Calculated properties

ωB97M-V with measured sublimation enthalpies run on conversion of one RhF₆(g) with 3 HCOOH(g) to Rh(s), releasing 3 CO₂(g) and 6 HF(g) (remark: this method missed its lab check) finished: heat of reaction at 298 K (ΔH) = -10.77 eV